Computed values

Crystal  Symmetry  Case  Functional  Remark  Result  experiment
LaMgY(100)  I4mm  thickness t = 5.6 Å  r2SCAN meta-GGA  -  E_surf 0.89 J m⁻²  -
Ge7Si2Sn7  P3m1  In_Ge defect (site 3 of 7), on 1 of 21 sublattice sites  r2SCAN meta-GGA  -  a 4.273 Å; unit-cell edge length c 28.17 Å; ⟨dNN⟩ (dopant site, 4-fold coordination) 2.738 Å; relative change in volume per atom 0.895 %  -
Mn2AlSi  -  (100) film, about 8 Å thick (on the ordered crystal's own axes), with Zn for the outermost Al  r2SCAN meta-GGA  doubtful  vacuum work function 4.57 eV  -
Ge9Si3Sn4  P1  neutral Si_i defect, pure-element reservoirs, 32-atom supercell  MACE-MPA-0 (machine-learned potential)  doubtful: a label or description may not fit the structure that was computed  E_form 1.73 eV  -
ZrAuZn2  -  (110) film, about 9 Å thick  DFT (PBEsol)  -  vacuum work function 4.35 eV  -
Al3As2P  P63mc  Ge_As defect (site 1 of 2), on 1 of 16 sublattice sites  DFT-LDA  doubtful: the moment doesn't fit the electron count, so bands are partly filled on this k-mesh  M_tot per cell 0.555 μ_B; max. atomic spin moment ms 0.212 μ_B  -
Al7CuY2  P4mm  neutral V_Al defect (site 1 of 5), pure-element reservoirs, 30-atom supercell  DFT (PBEsol)  -  E_form 0.63 eV  -
PtSiZr  P63mc  -  r2SCAN+SOC  -  N(E) within ~0.4 eV of EF 0.245 states/eV per atom  -
Hf2N6Nb3Ta  P3m1  Pb_Hf defect (site 1 of 2), on 1 of 8 sublattice sites  PET-OMat-S (machine-learned potential)  -  substitution energy 6.68 eV  -
H6KMg2Rb  P4/mmm  Ba_K defect, on 1 of 4 sublattice sites  rev-vdW-DF2  doubtful: it includes the strain energy of another functional's geometry  substitution energy -0.04 eV  -
Ta2Pd3  I4/mmm  W substituting for Ta, 1 in 10  HSE06 hybrid DFT  -  N(E) within ~0.4 eV of EF 0.516 states/eV per atom  -
La3YBi3Sb  Amm2  -  r2SCAN meta-GGA  -  formation enthalpy -1.32 eV/atom  -
AlCuHfIr  F-43m  Zr_Hf defect, on 1 of 8 sublattice sites  r2SCAN+SOC  -  N(E) within ~0.4 eV of EF 0.539 states/eV per atom  -
tetragonal CaO4W  -  Bi_Ca defect, on 1 of 8 sublattice sites  r2SCAN+rVV10  -  M_tot per cell 1 μ_B; max. atomic spin moment ms 0.178 μ_B  -
Au2Ga4Sc3(001)  C2/m  thickness t = 7.3 Å  r2SCAN+SOC  -  N(E) within ~0.2 eV of EF 0.506 states/eV per atom  -
BiNbZr3  C2/m  -  OFR2  doubtful: it includes the strain energy of another functional's geometry  formation enthalpy -0.16 eV/atom  -
Te3Ti  P-1  -  r2SCAN+D3(BJ)  -  volume 27.0 Å³ per atom  -
Nb4Ru  C2/m  (100) surface, 12.9 Å film  HSE06 hybrid DFT  -  vacuum work function 3.42 eV  -
CoPt  P4/nmm  -  HSE12s  -  computed energy gap 0.00 eV  CoPt (P4/mmm): band gap = 0 eV (metallic, no gap)
CeN2Sr  R-3m  neutral V_Sr defect, pure-element reservoirs, 28-atom supercell  GAM  doubtful: it includes the strain energy of another functional's geometry  E_form 2.87 eV  -
GaIr4La2Si3  P-4m2  neutral Ga_Si defect (5-fold site), 30-atom simulation cell  r2SCAN meta-GGA  -  average nearest-neighbor outward relaxation at the defect site 0.075 Å; largest displacement of a host atom 0.200 Å  -
CGeSi5Sn  I-4  -  HSE06 hybrid DFT  -  computed energy gap 1.05 eV  -
RbCaCl3  P4/mbm  (100) surface, 11.0 Å film  LAK  -  CBM depth below vacuum 2.08 eV  -
AgCaS3Y  C2/m  P_S defect (next to 4 Ag and 2 Y), on 1 of 18 sublattice sites  PET-OMat-S+D3(BJ) (machine-learned potential)  -  substitution energy 1.61 eV  -